r2SCAN+rVV10 gives a C atom (bonded to 2 H, N and C; one of 4 alike) of intact adsorbed SiH2(NEt2)2 on (-111)-oriented monoclinic HfO2 after surface hydroxylation (2.3 × 10¹⁴ terminal and 2.3 × 10¹⁴ bridging OH groups/cm²) (θ = 0.57 nm⁻²) a bond length C-H of 1.09 Å, a bond length C-N of 1.49 Å, a bond length C-C of 1.53 Å and a height above the adsorbate-free surface's top heavy atom of 1.7 Å.
r2SCAN+rVV10 predicts that a C atom (in C3H9Si; bonded to 3 H and Si; one of 3 alike) of reacted SiMe3Cl (split into C3H9Si (on O) and Cl (on Al)) on hydroxylated (1-102) surface of α-Al2O3 with OH coverages of 4.1 nm⁻² (terminal) and 4.1 nm⁻² (bridging) (θ = 0.82 nm⁻²) (remark: other products may be lower) has a bond length C-H of 1.09 Å, a bond length C-Si of 1.86 Å and a height above the adsorbate-free surface's top heavy atom of 3.0 Å.
r2SCAN+rVV10 predicts that a C atom (in a molecule with no bond to the surface; bonded to 3 H and C) of intact adsorbed BuOH on low-cristobalite SiO2 (101) facet carrying trimethylsilyloxy groups at 2.4/nm² and OH at 2.4/nm² (θ = 0.61 nm⁻²) (remark: one of several forms of this termination) has a bond length C-H of 1.09 Å, a bond length C-C of 1.52 Å and a height above the adsorbate-free surface's top heavy atom of 1.3 Å.